GGA-PBEsol run on AcTlSe2 [R-3m] (remark: doubtful) finished: me* = 0.21 m0
r²SCAN run on rhombohedral francium copper antimonide Fr₃Cu₃Sb₂ [R3̄m, no. 166] finished: me* = 0.36 m0
PBEsol+D3(BJ) run on monoclinic CsAuClF₂ [C2/m, no. 12] (remark: doubtful) finished: me* = 6.28 m0
MS1 run on orthorhombic francium cesium copper bromide Fr₂Cs₂CuBr₃ [Cmmm, no. 65] finished: me* = 0.59 m0
GGA-PBEsol run on triclinic CsLaTeS [P1, no. 1] (remark: doubtful) finished: me* = 0.57 m0
r²SCAN run on tetragonal BeZnGe₂As₄ [I4̄, no. 82] finished: me* = 0.21 m0
MS1 run on Be2HgZn3S6 [C2] finished: me* = 0.29 m0
GGA-PBEsol run on trigonal SrMnTeO₆ [P312, no. 149] finished: me* = 0.90 m0
r²SCAN+D3(BJ) run on monoclinic SnGe₄Si [Cm, no. 8] (remark: doubtful) finished: me* = 0.13 m0
TASK run on cubic potassium thallium chloride KTlCl₂ [Fm3̄m, no. 225] finished: me* = 0.65 m0
GGA-PBEsol run on monoclinic barium calcium lead selenide Ba₂CaPbSe₄ [P2/m, no. 10] (remark: doubtful) finished: me* = 0.44 m0
GGA-PBEsol run on orthorhombic Sc₂LiAgHf₂Se₈ [Imm2, no. 44] finished: me* = 0.36 m0
r²SCAN+rVV10 run on WMoSeTe3 [Pmn21] finished: me* = 0.58 m0
r²SCAN+D4 run on cubic Sr₂NF [Fd3̄m, no. 227] finished: me* = 0.40 m0
BEEF-vdW run on triclinic Ag₂AlGaSSe₃ [P1, no. 1] finished: me* = 0.14 m0
r²SCAN+D3(BJ)-ATM run on monoclinic Cu₂GeSeS₂ [Cc, no. 9] (remark: doubtful: the gap is so narrow that the bands may be inverted) finished: me* = 0.08 m0
rVV10 run on monoclinic tin hafnium fluoride Sn₂HfF₈ [C2/m, no. 12], 2D sheet, 1-layer-thick film finished: me* = 0.88 m0
PBEsol+D3(BJ) run on B5P2AsSb2 [P1] finished: me* = 0.28 m0
r²SCAN run on δ-phase Y₄Zr₃O₁₂ finished: me* = 0.99 m0
r²SCAN run on orthorhombic thallium mercury selenide Tl₂HgSe₂ [Pbam, no. 55] finished: me* = 0.31 m0
r²SCAN run on tetragonal rubidium nickel bromide Rb₂NiBr₅ [I4mm, no. 107] finished: me* = 2.10 m0
TPSS run on monoclinic indium gallium sulfide InGaS₃ [Cc, no. 9] finished: me* = 0.27 m0
HSE run on orthorhombic CdSnSCl₂ [Cmcm, no. 63], 2D sheet, 2 ML finished: me* = 0.48 m0
r²SCAN run on tetragonal rubidium cadmium fluoride Rb₂CdF₄ [I4/mmm, no. 139] finished: me* = 0.51 m0
r²SCAN run on CoI3 [R-3] finished: me* = 2.11 m0
r²SCAN+rVV10+SOC run on trigonal rubidium potassium rhodium chloride Rb₂KRhCl₆ [P3̄m1, no. 164] (remark: doubtful) finished: me* = 1.41 m0
r²SCAN run on orthorhombic Cd₃HgSe₂S₂ [Amm2, no. 38] finished: me* = 0.08 m0
r²SCAN+D3(BJ) run on LaH2Cl [R-3m], sheet, 2 layers finished: me* = 1.73 m0
BEEF-vdW run on rhombohedral zinc thallium indium selenide Zn₃TlInSe₆ [R3, no. 146] finished: me* = 0.07 m0
r²SCAN+rVV10 run on Hf3TiS3Se5 [Pm], sheet, 2 layers finished: me* = 0.41 m0
TASK run on SrCu2Se2 [P-3m1] finished: me* = 0.18 m0
r²SCAN+D3(BJ) run on monoclinic Ga₄SeS₃ [C2/m, no. 12] (remark: doubtful) finished: me* = 0.27 m0